Calculated properties

- m-hafnia, interstitial hydrogen atom neighboring the hafnium vacancy, net charge -3 e: DFT-r2SCAN average partial charge from Bader analysis of 2 hafnium atoms 3.0 Å away from the defect center 2.63 e, Bader atomic charge at a single O site (distance to defect centre: 3.0 Å) -1.27 e, Bader charge of one O atom 3.3 Å from the defect center (lower value of the 2 types at that distance) -1.36 e, O QTAIM charge (single atom, 3.3 Å from the defect centre, higher-valued of 2 site types there) -1.30 e, Bader atomic charge at a single Hf site (distance to defect centre: 3.3 Å) 2.63 e, average partial charge from Bader analysis of 2 hafnium atoms 3.5 Å away from the defect center 2.63 e